First-principles data

[DFT (PBEsol)] TaW2Nb in C2/m, cell parameters taken from TaW2Mo: resistivity at 300 K = 5 μΩ cm
[DFT (PBEsol)] lutetium monoxide in P63/mmc, cell parameters taken from ScO: resistivity at 300 K = 13 μΩ cm
[r2SCAN meta-GGA] ZrV2Mo3 in Cmmm: resistivity at 300 K = 16 μΩ cm
[DFT (PBEsol)] Sc2AgGa3 in P3m1: resistivity at 300 K = 26 μΩ cm
[r2SCAN meta-GGA] Zr3Mo in Cmmm, cell parameters taken from Ta3Mo: resistivity at 300 K = 38 μΩ cm
[r2SCAN meta-GGA] NbGa3 in I4/mmm (remark: doubtful): resistivity at 300 K = 25 μΩ cm
[DFT (PBEsol)] B2 YIr: resistivity at 300 K = 6 μΩ cm
[r2SCAN meta-GGA] Sc3Ru2Pt in Cmmm: resistivity at 300 K = 5 μΩ cm
[r2SCAN meta-GGA] ScHfIrCu in F-43m: resistivity at 300 K = 37 μΩ cm
[DFT (PBEsol)] Hf2CS in R-3m: resistivity at 300 K = 30 μΩ cm
[r2SCAN meta-GGA] Sc3Ru2Ir in P4/mmm, cell parameters taken from Sc3Ru2Ni: resistivity at 300 K = 5 μΩ cm
[r2SCAN meta-GGA] HfCuSiP in P4/nmm: resistivity at 300 K = 15 μΩ cm